[r²SCAN+rVV10] trigonal Ag1 Cl6 K1 Te1 in P312: mean Bader charge (K) = 0.87 e, mean Bader charge (Ag) = 0.64 e, mean Bader charge (Te) = 1.85 e, mean Bader charge (Cl) = -0.56 e
[r²SCAN] Pd4PtAu in P4/mmm: mean Bader charge (Pd) = 0.05 e, mean Bader charge (Pt) = -0.12 e, mean Bader charge (Au) = -0.08 e